| formula | space group | case | expt. | functional | electron affinity (EA) [eV] |
|---|---|---|---|---|---|
| Zr2FePdBi2 | I-42d | (110) surface, ending in Zr2FePdBi2 over Zr2FePdBi2, from the bulk band edges | - | r2SCAN | 3.25 |
| MgHgSi2As4(001) surface | I-4 | terminated by half a layer of As, with HgSi beneath, from the bulk band edges | - | HSE06 | 4.07 |
| trirutile-type NiSb2O6(001) surface | - | terminated by half a layer of NiO2, with SbO2 beneath, from the bulk band edges | - | r²SCAN+U | 5.36 |
| Rb4Mg3H10 | Cmce | (010) surface, ending in RbH over Mg, from the bulk band edges | - | r2SCAN | -0.25 |
| SrCuScTe2S | Cmcm | (001) surface, ending in half a plane of SrCuS over Te, from the bulk band edges | - | HSE06 | 3.34 |
| Ba3Si2B6O16(011) surface | P-1 | O-terminated, with BO2 beneath, from the bulk band edges | - | HSE06 | 0.38 |
| silver platinum gallium oxide (AgPtGaO4) | Imma | (001) slab, terminated by half a layer of Ga, with 2 O beneath, from the bulk band edges | - | HSE06 | 3.19 |
| MgS | F-43m | (210) surface, ending in half a plane of Mg over S, from the bulk band edges | - | r2SCAN | 2.57 |
| calcium tin selenide (Ca2SnSe3) | Immm | (103) slab, Ca2SnSe3-terminated, with Ca2SnSe3 beneath, from the bulk band edges | - | HSE06 | 2.40 |
| Y3CuSiS7(11-20) surface | P63 | Y-terminated, with YS beneath, from the bulk band edges | - | r2SCAN | 2.47 |
| SeS(133) surface | Fddd | SeS-terminated, with SeS and SeS beneath, from the bulk band edges | - | HSE06 | 3.56 |
| barium strontium oxide (Ba5SrO6) | C2/m | (010) slab, Ba2O2-terminated, with BaSrO2 beneath, from the bulk band edges | - | r2SCAN | 0.33 |
| Ag2HgSnTe3S(11-1) surface | Cm | Ag-terminated, with Te beneath, from the bulk band edges | - | HSE06 | 5.01 |
| strontium manganese oxide (Sr2Mn2O5) | Pbam | (100) slab, terminated by O (out of SrO), with Mn, Sr (out of SrO) and O beneath, from the bulk band edges | - | r²SCAN+U | 2.30 |
| Cu4Ga3AlSe8 | P1 | (10-1) surface, ending in Cu2GaAlSe4 over Cu2Ga2Se4, from the bulk band edges | - | r2SCAN | 4.38 |
| lanthanum indium oxide (LaInO3) | P63/mmc | (10-11) slab, terminated by half a layer of La, with 2 O beneath, from the bulk band edges | - | HSE06 | 1.89 |
| N-Nb2O5(30-1) surface | C2/m | O-terminated, with NbO2 beneath, from the bulk band edges | Nb2O5 (phase not stated): electron affinity = 4.33 eV | r2SCAN | 4.93 |
| AgInS2 | Pna21 | (010) surface, ending in AgInS2 over AgInS2, from the bulk band edges | - | HSE06 | 4.86 |
| Zn2SiO4 | Pbca | (010) surface, ending in O over Zn, from the bulk band edges | - | HSE06 | 4.26 |
| aragonite-type SrCO3(101) surface | - | terminated by 2 O, with SrC beneath, from the bulk band edges | - | r2SCAN | 0.69 |
| Cs2Al2O(PO4)2(001) surface | P-1 | O-terminated, with Cs beneath, from the bulk band edges | - | HSE06 | 0.77 |
| yttrium manganese oxide (YMn2O5) | Pbam | (100) slab, terminated by 2 O, with Y beneath, from the bulk band edges | - | HSE06 | 3.33 |
| MnP2O6 | C2/c | (100) surface, ending in O over O and O, from the bulk band edges | - | r²SCAN+U | 3.11 |
| Ba3Nb6Si4O26(0001) surface | P-62m | Ba3O3-terminated, with 6 O beneath, from the bulk band edges | - | HSE06 | 0.46 |